Computed values

DFT (PBEsol) predicts that Zr2HfCN2(010) [Imm2, orthorhombic] (4.6 Å slab) has a γ_surf of 1.82 J m⁻².
HSE06@PBE gives AlGaMgO4 [Imma, orthorhombic] a theoretical largest spacing between adjacent energy levels near the Fermi level of 5.697 eV and a theoretical HOMO-LUMO energy gap ΔEHL of 5.697 eV.